Formula & Symmetry & Case & Functional & Remark & Result \\
\hline
monoclinic HfO$_{2}$ & P2$_{1}$/c, no. 14 & Ba-Si pair (Ba$_{Hf}$–Si$_{Hf}$), q = -2 & DFT (r2SCAN) & such values missed their lab check & initial-state O 1s binding-energy shift from the perfect crystal (one atom 3.3 Å from the defect's centre) -0.86 eV; initial-state O 1s binding-energy shift from the perfect crystal (one atom 3.4 Å from the defect's centre) -1.00 eV; initial-state O 1s binding-energy shift from the perfect crystal (one atom 3.5 Å from the defect's centre, the lower in value of 2 sorts there) -1.33 eV; initial-state O 1s binding-energy shift from the perfect crystal (one atom 3.5 Å from the defect's centre, the higher in value of 2 sorts there) 0.18 eV; initial-state O 1s binding-energy shift from the perfect crystal (one atom 3.6 Å from the defect's centre) -1.06 eV; initial-state O 1s binding-energy shift from the perfect crystal (one atom 4.2 Å from the defect's centre) -0.81 eV \\
bixbyite Y$_{2}$O$_{3}$ & - & Si-Si pair (Si$_{Y}$–Si$_{Y}$), charge state +2, at the Y site coordinated by 6 O at 2.25–2.33 Å & DFT (r2SCAN) & such values missed their lab check & initial-state O 1s binding-energy shift from the perfect crystal (one atom 1.5 Å from the defect's centre, the lower in value of 2 sorts there) 0.66 eV; initial-state O 1s binding-energy shift from the perfect crystal (one atom 1.5 Å from the defect's centre, the higher in value of 2 sorts there) 0.72 eV; initial-state O 1s binding-energy shift from the perfect crystal (mean over 2 atoms 2.5 Å from the defect's centre, the lower in value of 2 sorts there) 1.00 eV; initial-state O 1s binding-energy shift from the perfect crystal (one atom 2.5 Å from the defect's centre, the higher in value of 2 sorts there) 1.06 eV; initial-state O 1s binding-energy shift from the perfect crystal (one atom 2.6 Å from the defect's centre) 1.24 eV; initial-state O 1s binding-energy shift from the perfect crystal (one atom 3.5 Å from the defect's centre, the 3rd highest in value of 3 sorts there) -0.13 eV \\
monoclinic ZrO2 & P21/c & Ti on Zr's site next to interstitial F, charge -1 & DFT (r2SCAN) & such values missed their lab check & initial-state O 1s binding-energy shift from the perfect crystal (one atom 1.3 Å from the defect's centre) -0.24 eV; initial-state O 1s binding-energy shift from the perfect crystal (one atom 2.0 Å from the defect's centre) -0.09 eV; initial-state O 1s binding-energy shift from the perfect crystal (one atom 2.1 Å from the defect's centre) -0.42 eV; initial-state O 1s binding-energy shift from the perfect crystal (one atom 2.2 Å from the defect's centre) 0.13 eV; initial-state O 1s binding-energy shift from the perfect crystal (one atom 2.8 Å from the defect's centre) -0.29 eV; initial-state O 1s binding-energy shift from the perfect crystal (one atom 3.0 Å from the defect's centre) 0.17 eV \\
corundum (Al$_{2}$O$_{3}$) & - & Re atom occupying an Al lattice site (Re$_{Al}$), q = -2 & DFT (r2SCAN) & such values missed their lab check & initial-state O 1s binding-energy shift from the perfect crystal (mean over 3 atoms 2.2 Å from the defect's centre, the lower in value of 2 sorts there) -1.44 eV; initial-state O 1s binding-energy shift from the perfect crystal (mean over 3 atoms 2.2 Å from the defect's centre, the higher in value of 2 sorts there) -1.21 eV; initial-state O 1s binding-energy shift from the perfect crystal (mean over 3 atoms 3.3 Å from the defect's centre) -0.75 eV \\
HfSiO$_{4}$ & I4$_{1}$/amd, no. 141 & vacancy-vacancy pair (V$_{Hf}$–V$_{O}$), q = 0 & DFT (r2SCAN) & such values missed their lab check & initial-state O 1s binding-energy shift from the perfect crystal (one atom 2.3 Å from the defect's centre) -0.65 eV; initial-state O 1s binding-energy shift from the perfect crystal (one atom 2.4 Å from the defect's centre, the lower in value of 2 sorts there) -1.52 eV; initial-state O 1s binding-energy shift from the perfect crystal (one atom 2.4 Å from the defect's centre, the higher in value of 2 sorts there) 2.01 eV; initial-state O 1s binding-energy shift from the perfect crystal (one atom 2.5 Å from the defect's centre, the lower in value of 2 sorts there) -1.36 eV; initial-state O 1s binding-energy shift from the perfect crystal (one atom 2.5 Å from the defect's centre, the higher in value of 2 sorts there) -0.92 eV; initial-state Si 2p binding-energy shift from the perfect crystal (one atom 2.9 Å from the defect's centre) -0.64 eV \\
ordered Hf$_{0.5}$Zr$_{0.5}$O$_{2}$ & Pc, no. 7 & La-Ta pair (La$_{Hf}$–Ta$_{Hf}$), polar o-phase, (001) planes stacked Hf/Zr/Hf/Zr, q = -2 & DFT (r2SCAN) & such values missed their lab check; the ground state's spin is unsure & initial-state O 1s binding-energy shift from the perfect crystal (one atom 3.0 Å from the defect's centre, the higher in value of 2 sorts there) 0.01 eV; initial-state O 1s binding-energy shift from the perfect crystal (one atom 3.1 Å from the defect's centre) -0.11 eV; initial-state O 1s binding-energy shift from the perfect crystal (one atom 3.3 Å from the defect's centre) -0.44 eV; initial-state O 1s binding-energy shift from the perfect crystal (one atom 3.7 Å from the defect's centre, the lower in value of 2 sorts there) -0.45 eV; initial-state O 1s binding-energy shift from the perfect crystal (one atom 3.7 Å from the defect's centre, the higher in value of 2 sorts there) -0.24 eV; initial-state O 1s binding-energy shift from the perfect crystal (one atom 4.0 Å from the defect's centre, the lower in value of 2 sorts there) -0.54 eV \\